The reaction H2O(g) + H* → OH* + H2(g) (exchange with a surface group; the molecule's H atom bonds to the surface group's H atom, and the rest of the molecule stays on the surface) at a surface In atom on otherwise bare InN(10-10) (surface supercell of 1.61 nm²) was studied in r2SCAN+rVV10, where its net Bader charge of the reacting In atom at the saddle point equals 1.57 e and its net Bader charge of the reacting O atom at the saddle point equals -1.22 e. Within r2SCAN+rVV10, the etch step *InBr + Br2(g) → *InBr-Br + Br (on 1 P), where Br is shared with In (Br2 splitting its Br-Br bond; once the site has reacted with 1 Br2) on clean (110) surface of InP (cell area 1.47 nm²) (remark: the saddle covers only a later part of the step) is found to have a Bader charge of the reacting In at the TS of 1.19 e and a Bader charge of the reacting P at the TS of -0.81 e.